Q: What does DFT-LDA give for InAl2N3 in P3m1 (-1.5% biaxial strain in the (0001) plane)?
A: The strain energy is 6.547 meV/atom and the average in-plane stress (σxx + σyy)/2 (tensile > 0) is -6.065 GPa.